| formula | space group | theory | result |
|---|---|---|---|
| TaTiCuO5 | C2/m, no. 12 | HSE06 | computed smallest valence-to-conduction band separation at the same k-point 2.60 eV; computed band gap in the presence of spin-orbit coupling 2.20 eV |
| NbCsN2 | I-42d, no. 122 | HSE06 | computed smallest valence-to-conduction band separation at the same k-point 2.70 eV; computed band gap in the presence of spin-orbit coupling 2.62 eV |
| spinel CdAl2O4 | Fd-3m | HSE06 | computed smallest valence-to-conduction band separation at the same k-point 4.48 eV |
| CaLi2SiS4 | I-42m, no. 121 | HSE06 | computed smallest valence-to-conduction band separation at the same k-point 3.71 eV; crystallographic density Dx 2.26 g/cm³ |